DFT results

Rb2InI3 (C2/m) by r2SCAN+rVV10 => first-neighbor distance r(In–I) 3.51 angstrom, first-neighbor distance r(Rb–I) 3.58 angstrom
Zn3NiNb2 (P63/mmc) by r²SCAN => L* value 79, CIELAB a* 0.00, b* coordinate in CIELAB colour space 4, C*ab 4
Eu4Sb2O (I4/mmm) by r2SCAN+rVV10 => Sb 5p orbital occupancy per atom 3.8, DOS-weighted average of E − EF over occupied Sb 5p states -2.47 eV, O 2p orbital occupancy per atom 4.8, DOS-weighted average of E − EF over occupied O 2p states -4.91 eV
CaPt2Au3 (P6/mmm) by r²SCAN => L* value 78, CIELAB a* -1, b* coordinate in CIELAB colour space 3, C*ab 4